Calculated properties

triclinic C9H13F6N2O2PRu (#1) by r2SCAN+rVV10 → F 2p PDOS per atom integrated over occupied states 5.6, band center ε_2p − E_VBM of occupied F states -5.41 eV